compound	symmetry	theory	result
Pd3Ta4Te16	C2/m, #12	r2SCAN+rVV10	density 8.18 g/cm³; decomposition energy (negative if stable) -2 meV per atom; cohesive energy per atom 4.15 eV/atom; density of states at the Fermi level 0.38 per eV per atom
PdCuO2	Pmna, #53	DFT-r2SCAN	density 7.25 g/cm³; decomposition energy (negative if stable) -33 meV per atom; cohesive energy per atom 4.13 eV/atom
Hf5Si3N	P63/mcm	DFT-PBEsol	density 11.50 g/cm³; decomposition energy (negative if stable) -21 meV per atom; density of states at the Fermi level 0.31 per eV per atom
Al8Zn16Cu7NaS32	I-42m, #121	B3LYP	density 3.52 g/cm³; decomposition energy (negative if stable) 8 meV per atom